Q: What does r2SCAN give for AlZnTi6 in P4/mmm, #123?
A: The stiffness coefficient c11 is 165 GPa, the stiffness coefficient c12 is 73.7 GPa, the stiffness coefficient c13 is 82.6 GPa, the stiffness coefficient c33 is 169 GPa, the stiffness coefficient c44 is 83.9 GPa and the stiffness coefficient c66 is 81.3 GPa.

Task: estimate the r2SCAN result for GaCuCl4 in P-42c, #112.
Answer: stiffness coefficient c11 19.4 GPa, stiffness coefficient c12 6.7 GPa, stiffness coefficient c13 14.6 GPa, stiffness coefficient c33 29.2 GPa, stiffness coefficient c44 12.4 GPa and stiffness coefficient c66 6.0 GPa

Q: What does r2SCAN+rVV10 give for C12H16CaN12O16Rb2 in C2/m, #12?
A: The stiffness coefficient c44 is 2.2 GPa, the stiffness coefficient c55 is 24.3 GPa, the stiffness coefficient c66 is 5.4 GPa, the stiffness coefficient c15 is 18.9 GPa, the stiffness coefficient c25 is 10.8 GPa and the stiffness coefficient c35 is 10.2 GPa.

Q: What does r2SCAN give for BiSc4PSe2 in P2/m, #10?
A: The stiffness coefficient c11 is 143 GPa, the stiffness coefficient c12 is 42.2 GPa, the stiffness coefficient c13 is 52.3 GPa, the stiffness coefficient c22 is 148 GPa, the stiffness coefficient c23 is 55.9 GPa and the stiffness coefficient c33 is 139 GPa.